Simulation summary

1. Mg3Al2P4 (P-42m): r2SCAN shear modulus 44 GPa, Young modulus 109 GPa
2. Ba₅Bi₂Te₂ (Cmcm): r²SCAN+rVV10 magnetic moment per atom 0.00 μB per atom
3. Si2Se3S (I212121): QSGW with the vertex bandgap Eg (QSGW + vertex) 3.03 eV, smallest direct gap in vertex-corrected quasiparticle self-consistent GW 3.40 eV
4. BaGeOZr₂ (P4/nmm): r2SCAN E_f -1.47 eV atom⁻¹